r²SCAN molecular dynamics predicts that the recoil ejection of Zr from the surface of initially bare monoclinic ZrO2(-111), then modified (O replaced by 2 F: 3.0 per nm²) (kick along the outward normal to the Zr atom, which has 4 Zr-O and 3 Zr-F bonds to the surface and lies 1.76 Å below the highest atom, 1.33 nm² cell at 0 K, one trajectory after a recoil of 20.15 eV, the departing fragment being the kicked atoms with any ligands that hung on them, less any that have broken away) has a restoring force acting on the outgoing fragment, t = 118.5 fs of 1.53 eV/Å, a restoring force acting on the outgoing fragment, t = 158.9 fs of 0.42 eV/Å and a restoring force acting on the outgoing fragment, t = 193.16 fs of 0.95 eV/Å.

r²SCAN+rVV10//rev-vdW-DF2 gives HF on the (001) face of Al/Cu-terminated η2-CuAl in the b < c < a setting (remark: the same calculation in rev-vdW-DF2 missed its lab check) an adsorption energy (negative values indicate binding) of -0.51 eV.

HSE06 on r²SCAN geometries gives a Ga atom (bonded to 4 O; 3.70 Å from the defect) at an O vacancy holding two H (charge 0; as two H on metals; the missing O was bonded to 4 Zn; nearest metals Zn at 1.6 Å, Zn at 2.1 Å, Zn at 2.1 Å, Zn at 2.7 Å and Zn at 3.5 Å) in amorphous Ga-Zn mixed oxide with a molar Ga-to-Zn ratio of 1:5 (remark: such values missed their lab check; a learned potential made the glass; includes a lasting rearrangement of the glass) a ⁷¹Ga QCC (C_Q) of 8.9 MHz.

r²SCAN with semicore states predicts that an In atom (bonded to 5 O at 2.03 to 2.59 Å) in amorphous 3:1:1 indium-gallium-zinc oxide (quenched, defect-free, sample ID 8) (remark: such values missed their lab check, which had only other elements; a learned potential made the glass) has a nuclear quadrupole interaction constant C_Q(¹¹⁵In) of 280 MHz.